r2SCAN+SOC predicts that BaAuSeF [Cmme, No. 67] has a undoped Seebeck coefficient (900 K) of 104 μV/K.